Formula & Case & Method & Remark & Thermochemical threshold energy at 0 K [eV] \\
\hline
gas-phase dissociative ionization e⁻ + GaMe(NMe2)2 → Ga(NMe2)2 + CH3⁺ + 2 e⁻ & - & PBE0-D3(BJ)//ωB97X-D3(BJ) & not checked against measurements & 13.17 \\
gas-phase dissociative ionization e⁻ + TeH(iPr) → Te(iPr) + H⁺ + 2 e⁻ & - & ωB97M-V//ωB97X-D3(BJ) & not checked against measurements; a structure keeps a stray imaginary mode & 16.14 \\
dissociation of an isolated WF4Cl molecule into WF4 and Cl⁻ upon capture of a free electron & - & r2SCAN-D4//ωB97X-D3(BJ) & not checked against measurements & -0.08 \\
EI fragmentation TiF(OH)2 + e⁻ → [OH]⁺ + TiF(OH) + 2e⁻ (gas phase) & - & PBE0-D3(BJ)//ωB97X-D3(BJ) & not checked against measurements & 17.97 \\
the gas-phase ion-pair formation e⁻ + Zn(CH2SiMe3)Cl → ZnCl⁻ + CH2SiMe3⁺ (rearranged) + e⁻ & - & ωB97M-V//ωB97X-D3(BJ) & not checked against measurements & 7.44 \\
gas-phase dissociative ionization e⁻ + Rh(allyl)(CO) → Rh(allyl) + CO⁺ + 2 e⁻ & - & B2GP-PLYP-D3(BJ)//ωB97X-D3(BJ) & not checked against measurements & 16.14 \\
gas-phase dissociative ionization e⁻ + TeH(NMe2) → TeH + NMe2⁺ + 2 e⁻ & - & CCSD(T)//ωB97X-D3(BJ) & not checked against measurements; a ground state's spin is unsure; the ion is taken intact, though it has a lower isomer & 10.64 \\
gas-phase ion-pair formation e⁻ + APTES → CH3CH2OSi(CH2CH2)(OCH2CH3)2⁻ (rearranged) + CH2NH2⁺ + e⁻ & parent molecule: (3-aminopropyl)triethoxysilane & PBE0-D3(BJ)//ωB97X-D3(BJ) & not checked against measurements & 9.07 \\
the gas-phase ion-pair formation e⁻ + Ni(EtCp)H → NiH⁺ + EtCp⁻ + e⁻ & - & B2GP-PLYP-D3(BJ)//ωB97X-D3(BJ) & not checked against measurements & 9.50 \\
dissociation of an isolated TiH2F2 molecule into TiH2F and F⁻ upon capture of a free electron & - & r2SCAN-D4//ωB97X-D3(BJ) & not checked against measurements & 3.07 \\
dissociative attachment of a free electron to W(O)H2 (gas phase, products W(O)H⁻ and H) & - & r2SCAN-D4//ωB97X-D3(BJ) & not checked against measurements & 2.01 \\
gas-phase dissociative ionization e⁻ + SnMe(OH)2 → SnMe(OH)⁺ + OH + 2 e⁻ & - & B2GP-PLYP-D3(BJ)//ωB97X-D3(BJ) & not checked against measurements & 10.57 \\
gas-phase ion-pair dissociation e⁻ + SiF2I2 → SiFI2⁺ + F⁻ + e⁻ & - & PBE0-D3(BJ)//ωB97X-D3(BJ) & not checked against measurements & 10.60 \\
the gas-phase dissociative ionization e⁻ + Ru(allyl)Br → Ru(allyl)⁺ + Br + 2 e⁻ & - & r2SCAN-D4//ωB97X-D3(BJ) & not checked against measurements & 10.37 \\
the gas-phase dissociative ionization e⁻ + CHFI2 → CHFI⁺ + I + 2 e⁻ & - & PBE0-D3(BJ)//ωB97X-D3(BJ) & - & 10.21 \\
gas-phase dissociative electron attachment e⁻ + SiEt2Cl2 → SiEtCl2⁻ + C2H5 & - & CCSD(T)//ωB97X-D3(BJ) & not checked against measurements & 1.62 \\